Calculated properties

compound  space group  method  remark  result
Cu2AsF  P21  r2SCAN+rVV10  -  atomic volume 13.8 Å^3/atom
cubic BiNb₆Sb(311) surface  F4₁32  DFT (r2SCAN)  -  specific surface energy 1.92 J/m^2
monoclinic O₂Zr₃  Cm  DFT (r2SCAN)  -  formation energy from the elements -2.33 eV/atom
delafossite CuTaN2  R-3m  DFT (r2SCAN)  -  theoretical density 9.15 g/cc; cohesive energy Ec 6.06 eV/atom
monoclinic MgNb  C2/m  DFT (r2SCAN)  -  formation energy from the elements 0.04 eV/atom
monoclinic N₃SnSr₂Y  P2₁/m  DFT (r2SCAN)  -  theoretical density 5.38 g/cc; decomposition energy ΔEd (compound minus competing phases) 148 meV/atom; cohesive energy Ec 4.54 eV/atom
tetragonal Ag₂CdPbTe₄  I4̄  r2SCAN+rVV10  -  modulus of rigidity 11 GPa; Young's modulus 30 GPa
Y3BiO6  P-1  r2SCAN+rVV10  -  magnetic moment 0.00 μB/atom
rhombohedral C₅MnTa₄  R3̄m  DFT (r2SCAN)  -  modulus of rigidity 200 GPa; Young's modulus 487 GPa
orthorhombic O₇Ta₂Ti  Pnna  r2SCAN+rVV10  -  computed minimum direct band gap 3.12 eV
orthorhombic AlInO₄Sr  Pnma  DFT (r2SCAN)  -  atomic volume 14.6 Å^3/atom
monoclinic InN₅TiZr₂  Cm  DFT (r2SCAN)  -  atomic volume 15.2 Å^3/atom
tetragonal FeO₄P(100) surface  I4₁/amd  r2SCAN+U  -  specific surface energy 0.60 J/m^2
orthorhombic CrMo₂Ni₃Si₃  Pnma  DFT (r2SCAN)  -  atomic volume 12.5 Å^3/atom
monoclinic FeK₄Te₃  C2/c  DFT (r2SCAN)  the magnetic order is undecided  site magnetic moment (max.) 3.38 μB; magnetization 0.03 T; energy advantage of parallel spin alignment over the best alternative arrangement -3 meV per magnetic atom
monoclinic Cd₃Mg₂S₅  C2  hybrid DFT (HSE06)  -  computed minimum direct band gap 3.01 eV; computed band gap including spin-orbit coupling 3.00 eV